When TaVN2 [P321] is calculated with DFT (PBE), the density of states within about 0.4 eV of the Fermi level is 0.240 states/eV per atom.

We ran DFT (PBEsol) on the (010) surface of TiW [Cmmm] (11.4 Å film) and found that its work function is 4.11 eV.